First-principles data

Crystal & Symmetry & Case & Functional & Result & experimental value \\
\hline
Zn2GaPN4 & I-4 & +1% biaxial strain in the (001) plane & M06-SX & calculated smallest direct gap 4.739 eV & - \\
trigonal Al6P2AsSb3 & #156 & - & r2SCAN & mean electron effective mass 0.38 electron masses & - \\
Mg2HgZnSe4 & Pmm2 & - & PET-OMat-S (machine-learned potential) & shear modulus (Hill average) 17.46 GPa; Young's modulus (Hill average) 46.48 GPa; highest zone-centre vibration of the computed cell 275.5 cm⁻¹; Poisson's ratio (Hill average) 0.331; longitudinal speed of sound in a polycrystal 3.775 km/s; transverse speed of sound in a polycrystal 1.896 km/s & - \\
trigonal BiSnIn2Pd & #156 & - & PET-OMat-S (machine-learned potential) & lowest optical phonon at the zone centre (negative if imaginary) 61.07 cm⁻¹ & - \\
V4Fe3W & Im-3m & - & OFR2 & volume 12.4 Å³ per atom & - \\
rhombohedral GaHgSSe & #160 & - & v2-sregTM & calculated band gap 0.00 eV & - \\
orthorhombic Ga2Ag3Ca & #65 & - & HSE06 & density of states within about 0.4 eV of the Fermi level 0.298 states/eV per atom & - \\
trigonal InLiTe2 & #164 & +1.5% axial strain in the [11-20] direction & QSGW & calculated smallest direct gap 1.856 eV & unstrained InLiTe2 (tetragonal, I-42d): band gap = 1.5 eV (direct) \\